ZnMn [P4/mmm, #123] by DFT-r2SCAN => density of states within about 0.4 eV of the Fermi level 0.503 states/eV per atom, spin polarisation near the Fermi level -36.30 %, largest spin moment on one atom 3.876 μB; vs lab value: Mn0.50Zn0.50 (alloy, β1, CsCl type, Pm-3m): ordered moment = 3.4 μB (for Mn, canted, total Mn moment, neutron diffraction)
t-hafnia, (101) slab, 8.8 Å film by GW (G0W0@r2SCAN) => computed smallest direct gap 6.831 eV; vs lab value: bulk HfO2 (phase not stated): smallest direct gap = 5.9 eV
InGeTe₃ [P3̄1m, #162], atomically thin sheet, 4 layers by DFT-r2SCAN (remark: doubtful) => mean electron mass 0.46 m_e
LaY2Sc3O9 [P1], Ca substituting for Y (site 1 of 2), 1 in 4 by mBEEF => computed widest gap near the Fermi level 3.639 eV, computed gap between filled and empty levels 0.351 eV
Al₂CaSe₄ [Cccm, #66], neutral native aluminum interstitial, 28-atom cell by SCAN+rVV10 (remark: doubtful) => net spin moment of the cell 0.499 μB, largest spin moment on one atom 0.063 μB
ordered Cd₀.₂Zn₀.₈Te [I4̄, #82] by PET-OMat-S (machine-learned potential) => shear modulus (Hill average) 19.34 GPa, Young's modulus (Hill average) 50.13 GPa, elastic constant C11 62.08 GPa, elastic constant C12 28.00 GPa, elastic constant C13 33.00 GPa, elastic constant C33 57.05 GPa
MoTa₃S₇Se [R3m, #160], neutral molybdenum antisite on the tantalum site (site 2 of 3), 36-atom cell by r2SCAN+D3(BJ) => density of states within about 0.4 eV of the Fermi level 0.474 states/eV per atom
ReW₂S₃Se₃ [Cm, #8], atomically thin sheet, 1 layer by MS-B86bl => density of states within about 0.2 eV of the Fermi level 0.506 states/eV per atom